## an As vacancy with added H near the interface of pseudomorphic In0.5Ga0.5As on InP(001), 0.8 Å into the In0.5Ga0.5As from interface 1
DFT-HSE06 results
remark: one site in one model; its depth differs with its charge; not checked against measurements
E$_b$ (>0 bound) vs. interstitial H at 8.9 Å in In$_{0.5}$Ga$_{0.5}$As, E$_F$ = E$_{VBM}$(In$_{0.5}$Ga$_{0.5}$As): 0.78 eV